Computed values

| Compound | Symmetry | Functional | Average bond length from Ca to its 7 closest atoms [angstrom] | Average bond length from Sr to its 7 closest atoms [angstrom] |
|---|---|---|---|---|
| SrCaAl₄O₈ | Pm | r2SCAN meta-GGA | 2.470 | 2.499 |